Within r2SCAN+rVV10, imidazole adsorbed on bare TiN(100) (1.16 nm² cell) (remark: its electronic state is in doubt) is found to have a dipole moment change per cell upon adsorption (positive end outward = positive) of 0.80 e Å, a work function change upon adsorption of -1.25 eV, a zero-point energy correction to the adsorption energy of 0.04 eV and an entropy change upon adsorption within the harmonic approximation, T = 250 °C, p = 1 bar of -162 J/(mol K).
Within rev-vdW-DF2, CHCHCHC(ads) on Ni(111) is found to have a d(C_ads–Ni_surf), shortest of 1.79 Å, a longest carbon-carbon bond length in the adsorbate of 1.45 Å and a longest C-H bond length in the adsorbate of 1.13 Å.
Within r2SCAN+rVV10, free-standing GaS monolayer with an Ga adatom (remark: not checked against measurements) is found to have a binding energy of the free neutral atom to the sheet (positive if bound) of 0.79 eV.
Within PBEsol, the Σ5 (310)[001] symmetric tilt coincidence-site-lattice boundary in CsCl-type NiAl with Zn occupying the Ni site (one segregated atom for every 0.78 nm² of boundary) (remark: not checked against measurements) is found to have a Rice-Wang change in cleavage work per impurity atom (negative when embrittling), impurity at its minimum-energy site on either cleaved surface of -1.10 eV.